DFT results

With r²SCAN+rVV10, we obtain for an unsupported 8-cation-layer HfO2 (112) slab cleaved from the tetragonal P42/nmc phase (Miller indices referred to a 3.6 × 3.6 × 5.2 Å cell, 1 HF adsorbed per 36 Å² surface cell on each side) (remark: not checked against measurements; it may have no barrier to the lower form; only metastable) a mean bond length in cation layer 1 (counted from the surface, mean of both faces) of 2.065 Å, a mean bond length in cation layer 2 (counted from the surface, mean of both faces) of 2.101 Å, a mean bond length in cation layer 3 (counted from the surface, mean of both faces) of 2.167 Å and a mean bond length in cation layer 4 (counted from the surface, mean of both faces) of 2.129 Å.

With r²SCAN+rVV10, we obtain for an unsupported 6-cation-layer ZrO2 (110) slab cleaved from the tetragonal P42/nmc phase (Miller indices referred to a 3.6 × 3.6 × 5.2 Å cell, 1 NH3 adsorbed per 26 Å² surface cell on each side) (remark: not checked against measurements; it may have no barrier to the lower form; sensitive to the arrangement of H; only metastable) a mean bond length in cation layer 1 (counted from the face with the higher vacuum level) of 2.140 Å, a mean bond length in cation layer 2 (counted from the face with the higher vacuum level) of 2.167 Å, a mean bond length in cation layer 3 (counted from the face with the higher vacuum level) of 2.152 Å, a mean bond length in cation layer 4 (counted from the face with the higher vacuum level) of 2.158 Å, a mean bond length in cation layer 5 (counted from the face with the higher vacuum level) of 2.148 Å and a mean bond length in cation layer 6 (counted from the face with the higher vacuum level) of 2.147 Å.

Calculations on a free-standing (001) film of 5 cation layers cut from antipolar orthorhombic (Pbca) Hf0.5Zr0.5O2 (indexed on a 10.0 × 5.2 × 5.1 Å cell, Hf and Zr in alternate planes, bare) with r²SCAN+rVV10 (remark: not checked against measurements) yield a mean bond length in cation layer 1 (counted from the surface, mean of both faces) of 2.059 Å, a mean bond length in cation layer 2 (counted from the surface, mean of both faces) of 2.139 Å and a mean bond length in cation layer 3 (counted from the surface, mean of both faces) of 2.142 Å.

Calculations on an unsupported 4-cation-layer slab model of the rutile (P42/mnm) TiO2 (110) surface (double-sided adsorption, 4 H2O per side per (2×1) cell of 38 Å²) with r²SCAN+rVV10 (remark: not checked against measurements) yield a mean bond length in cation layer 1 (counted from the surface, mean of both faces) of 1.949 Å and a mean bond length in cation layer 2 (counted from the surface, mean of both faces) of 1.952 Å.